DFT results

HSE06 hybrid DFT gives a neutral vacancy on the tin sublattice (V(Sn)) (site 3 of 6) in ordered Sn0.6Ge0.3Si0.1 (Cm) (30-atom cell) a mean density of states in a window of roughly ±0.4 eV centred on EF of 0.214 states/eV per atom.

r2SCAN meta-GGA predicts that Ag substituting for Pd in YPdAl5 (P4/mmm) (1 in 4) has a mean density of states in a window of roughly ±0.4 eV centred on EF of 0.295 states/eV per atom.

r2SCAN meta-GGA gives a neutral vacancy on the gold sublattice (V(Au)) in Hf3IrAu2Al3 (P31m) (27-atom cell) a mean density of states in a window of roughly ±0.4 eV centred on EF of 0.494 states/eV per atom.

WC predicts that Au2Cu (Pnma) has a mean density of states in a window of roughly ±0.4 eV centred on EF of 0.316 states/eV per atom.